Computed values

MnGeSe₄ in P2/m, #10, alternating spin-up and spin-down (010) planes by rev-vdW-DF2 → theoretical density 5.646 g/cm³, average nearest-neighbor distance ⟨d_NN⟩ 2.478 Å
Sn3In2Se6 in P-31m by DFT-r2SCAN → theoretical density 5.793 g/cm³, average nearest-neighbor distance ⟨d_NN⟩ 2.865 Å, lattice parameter a 6.999 Å, length of lattice vector c 7.158 Å, ⟨d_NN⟩ (In site, 6-fold coordination) 2.825 Å